Computed values

compound & symmetry & case & method & result & experimental value \\
\hline
R-Nb$_2$O$_5$ & - & uniaxial strain ε = +2% along [010] & r²SCAN & lattice parameter a 12.77 Å; length of lattice vector b 3.899 Å; c 3.978 Å; mass density 4.458 g/cm³; mean nearest-neighbour distance 1.862 Å; shortest Nb–neighbor distance in the first coordination shell 1.774 Å & unstrained Nb2O5 (phase not stated): density 4.47 g/cm³ (given as specific gravity) \\
Pd2Ni & I4/mmm & +3% uniaxial strain along [001] & r²SCAN & atomic volume 13.7 A^3/atom & - \\
rhombohedral SrMgPd$_2$ & R-3m & - & MACE-MPA-0 (machine-learned potential) & atomic volume 23.7 A^3/atom & - \\
orthorhombic RuRh$_2$Zn & Cmmm & - & GGA-PBEsol & atomic volume 13.4 A^3/atom & - \\